DFT results

## YRu2Hg3 (P6/mmm), on the lattice of YRu2Zn3
HSE06 results
net moment: 0.3 μB/atom

## CoPt3Cu4 (C2/m)
HSEsol results
net moment: 0.3 μB/atom

## C20H16Br4FeS8Se8 (P-1, triclinic)
LDA results
net moment: 0.1 μB/atom

## Pt2MoS4Te2 (C2/m, monoclinic)
HSE06 results
net moment: 0.2 μB/atom